Calculated properties

We ran HSE on La-doped, O-deficient Pca2_1 ZrO₂ with La on 6.25% of cation sites and O vacancies on 1.56% (charge-compensating) plus 3.12% (uncompensated) of the O sites (zero stress, single Zr₃₀La₂O₆₁ SQS, single domain, axis 1 ∥ long axis, axis 3 ∥ P (fluorite reference)) (remark: not checked against measurements) and found that its stiffness tensor element c11 is 315 GPa, its stiffness tensor element c22 is 362 GPa, its stiffness tensor element c33 is 352 GPa, its stiffness tensor element c23 is 121 GPa, its stiffness tensor element c13 is 96 GPa and its stiffness tensor element c12 is 125 GPa.
We ran HSE on polar orthorhombic (Pca21) Hf0.5Zr0.5O2 with Sr on 3.12% of the cation sites and compensating vacancies on 1.56% of the O sites (stress-free, one quasi-random Zr16Hf15SrO63 cell, single domain, axis 1 the long one and 3 along the polarization as counted from fluorite) (remark: not checked against measurements) and found that its stiffness tensor element c11 is 349 GPa, its stiffness tensor element c22 is 389 GPa, its stiffness tensor element c33 is 388 GPa, its stiffness tensor element c23 is 126 GPa, its stiffness tensor element c13 is 103 GPa and its stiffness tensor element c12 is 134 GPa.
We ran LDA on wurtzite-type GaN containing Zr at 18.8% of cation sites and charge-balancing cation vacancies at 6.25% of cation sites (fully relaxed, single Ga₃₆Zr₉N₄₈ SQS, single domain) (remark: not checked against measurements) and found that its stiffness tensor element c11 is 267 GPa, its stiffness tensor element c12 is 126 GPa, its stiffness tensor element c13 is 101 GPa, its stiffness tensor element c33 is 292 GPa and its stiffness tensor element c44 is 70 GPa.
When Lu-substituted polar orthorhombic ZrO₂ with Lu on 6.25% of cation sites and 1.56% of the O sites vacant to compensate it ((111) film, -2% biaxial strain, Zr₃₀Lu₂O₆₃ SQS cell, single domain, axis 1 = long axis, axis 3 ∥ P (fluorite reference)) is calculated with GGA-PBEsol (remark: not checked against measurements), the stiffness tensor element c11 is 387 GPa, the stiffness tensor element c22 is 377 GPa, the stiffness tensor element c33 is 368 GPa, the stiffness tensor element c23 is 134 GPa, the stiffness tensor element c13 is 137 GPa and the stiffness tensor element c12 is 172 GPa.
When wurtzite AlN with In on 8.33% of the cation sites, with the dopants filling adjacent basal planes in turn (stress-free, Al44In4N48 cell, single domain) is calculated with r2SCAN+rVV10 (remark: not checked against measurements), the stiffness tensor element c11 is 383 GPa, the stiffness tensor element c12 is 136 GPa, the stiffness tensor element c13 is 107 GPa, the stiffness tensor element c33 is 375 GPa and the stiffness tensor element c44 is 111 GPa.
We ran r2SCAN+rVV10 on Hf₀.₅Zr₀.₅O₂:Si (Pca2₁, Si on 9.38% of cation sites) (zero stress, single Zr₁₅Hf₁₄Si₃O₆₄ SQS, single domain, axis 1 ∥ long axis, axis 3 ∥ P (fluorite reference)) (remark: not checked against measurements) and found that its stiffness tensor element c11 is 291 GPa, its stiffness tensor element c22 is 359 GPa, its stiffness tensor element c33 is 357 GPa, its stiffness tensor element c23 is 122 GPa, its stiffness tensor element c13 is 93 GPa and its stiffness tensor element c12 is 122 GPa.
When Y-substituted polar orthorhombic ZrO₂ with Y on 6.25% of cation sites and 1.56% of the O sites vacant to compensate it ((001) film, -2% biaxial strain, Zr₃₀Y₂O₆₃ SQS cell, single domain, axis 1 = long axis, axis 3 ∥ P (fluorite reference)) is calculated with LDA (remark: not checked against measurements), the stiffness tensor element c11 is 428 GPa, the stiffness tensor element c22 is 387 GPa, the stiffness tensor element c33 is 409 GPa, the stiffness tensor element c23 is 151 GPa, the stiffness tensor element c13 is 154 GPa and the stiffness tensor element c12 is 210 GPa.
We ran r2SCAN+rVV10 on wurtzite-type Al₀.₇₅Sc₀.₂₅N containing Zr at 12.5% of cation sites and charge-balancing cation vacancies at 4.17% of cation sites (fully relaxed, single Al₂₈Sc₁₂Zr₆N₄₈ SQS, single domain) (remark: not checked against measurements) and found that its stiffness tensor element c11 is 281 GPa, its stiffness tensor element c12 is 159 GPa, its stiffness tensor element c13 is 124 GPa, its stiffness tensor element c33 is 199 GPa and its stiffness tensor element c44 is 108 GPa.
When polar orthorhombic (Pca21) HfO2 with Ca on 3.12% of the cation sites and compensating vacancies on 1.56% of the O sites ((001) film at -1% biaxial strain, one quasi-random Hf31CaO63 cell, single domain, axis 1 the long one and 3 along the polarization as counted from fluorite) is calculated with GGA-PBEsol (remark: not checked against measurements), the stiffness tensor element c11 is 410 GPa, the stiffness tensor element c22 is 388 GPa, the stiffness tensor element c33 is 397 GPa, the stiffness tensor element c23 is 138 GPa, the stiffness tensor element c13 is 132 GPa and the stiffness tensor element c12 is 173 GPa.
When Er-substituted polar orthorhombic HfO₂ with Er on 6.25% of cation sites and 1.56% of the O sites vacant to compensate it ((001) film, +2% biaxial strain, Hf₃₀Er₂O₆₃ SQS cell, single domain, axis 1 = long axis, axis 3 ∥ P (fluorite reference)) is calculated with LDA (remark: not checked against measurements), the stiffness tensor element c11 is 319 GPa, the stiffness tensor element c22 is 377 GPa, the stiffness tensor element c33 is 355 GPa, the stiffness tensor element c23 is 118 GPa, the stiffness tensor element c13 is 101 GPa and the stiffness tensor element c12 is 110 GPa.
We ran GGA-PBEsol on Mg-substituted polar orthorhombic Hf₀.₅Zr₀.₅O₂ with Mg on 6.25% of cation sites and 3.12% of the O sites vacant to compensate it ((001) film, +2% biaxial strain, Hf₁₅Zr₁₅Mg₂O₆₂ SQS cell, single domain, axis 1 = long axis, axis 3 ∥ P (fluorite reference)) (remark: not checked against measurements) and found that its stiffness tensor element c11 is 259 GPa, its stiffness tensor element c22 is 337 GPa, its stiffness tensor element c33 is 344 GPa, its stiffness tensor element c23 is 109 GPa, its stiffness tensor element c13 is 81 GPa and its stiffness tensor element c12 is 82 GPa.
We ran GGA-PBEsol on wurtzite-type AlN containing Hf at 18.8% of cation sites and charge-balancing cation vacancies at 6.25% of cation sites (fully relaxed, single Al₃₆Hf₉N₄₈ SQS, single domain) (remark: not checked against measurements) and found that its stiffness tensor element c11 is 289 GPa, its stiffness tensor element c12 is 128 GPa, its stiffness tensor element c13 is 108 GPa, its stiffness tensor element c33 is 204 GPa and its stiffness tensor element c44 is 88 GPa.
We ran r²SCAN on wurtzite-structure AlN containing 16.7 at.% calcium and 16.7 at.% silicon relative to total cations ((0001) film, εxx = εyy = 0%, single SQS cell (Al₃₂Ca₈Si₈N₄₈), single ferroelectric domain) (remark: not checked against measurements) and found that its stiffness tensor element c11 is 313 GPa, its stiffness tensor element c12 is 127 GPa, its stiffness tensor element c13 is 98 GPa, its stiffness tensor element c33 is 290 GPa and its stiffness tensor element c44 is 93 GPa.
We ran r²SCAN on La-doped wurtzite Al₀.₇₅Sc₀.₂₅N with La on 8.33% of cation sites ((0001) film, εxx = εyy = -2%, single SQS cell (Al₃₂Sc₁₂La₄N₄₈), single ferroelectric domain) (remark: not checked against measurements) and found that its stiffness tensor element c11 is 287 GPa, its stiffness tensor element c12 is 156 GPa, its stiffness tensor element c13 is 118 GPa, its stiffness tensor element c33 is 260 GPa and its stiffness tensor element c44 is 72 GPa.
When Pca21-phase ZrO₂ with silicon on 6.25% of its cation sites and charge-uncompensated vacancies on 1.56% of its O sites (zero stress, single Zr₃₀Si₂O₆₃ SQS, single domain, axis 1 ∥ long axis, axis 3 ∥ P (fluorite reference)) is calculated with LDA (remark: not checked against measurements), the stiffness tensor element c11 is 344 GPa, the stiffness tensor element c22 is 368 GPa, the stiffness tensor element c33 is 360 GPa, the stiffness tensor element c23 is 128 GPa, the stiffness tensor element c13 is 121 GPa and the stiffness tensor element c12 is 138 GPa.
When polar orthorhombic (Pca21) Hf0.5Zr0.5O2 with Y on 6.25% of the cation sites and Ta on 6.25% of the cation sites ((001) film at +2% biaxial strain, one quasi-random Hf14Zr14Y2Ta2O64 cell, single domain, axis 1 the long one and 3 along the polarization as counted from fluorite) is calculated with r²SCAN (remark: not checked against measurements), the stiffness tensor element c11 is 157 GPa, the stiffness tensor element c22 is 349 GPa, the stiffness tensor element c33 is 345 GPa, the stiffness tensor element c23 is 99 GPa, the stiffness tensor element c13 is 37 GPa and the stiffness tensor element c12 is 35 GPa.